monoclinic Mo₂S₃ (P2₁/m, no. 11) by HSEsol → total magnetic moment per atom 0.07 μB per atom
rhombohedral Cs₄PbBr₆ by HSE06 (remark: the highest polar mode's) → ωTO(Γ) 99.8 cm^-1
chalcopyrite CuGaSe₂ (I-42d, no. 122) by HSE06+D3 → calculated band-gap energy 1.55 eV; vs expt.: band gap 1.71 eV (chalcopyrite)
A15 Nb₃Sn by B3LYP (remark: from a calculation that gave no moduli) → elastic constant C11 172 GPa, elastic constant C12 157 GPa, elastic constant C13 157 GPa, elastic constant C33 172 GPa, elastic constant C44 -2.1 GPa, elastic constant C66 -2.1 GPa; vs expt.: C11 253.8 GPa (A15, single crystal), C12 112.4 GPa (single crystal, 300 K, 24.5 at.% Sn, ultrasonic), C44 39.6 GPa (A15, single crystal)